Computed values

rSCAN predicts that ordered Ga0.5Al0.5Sb [P-4m2, tetragonal] has a calculated E_gap of 0.7 eV.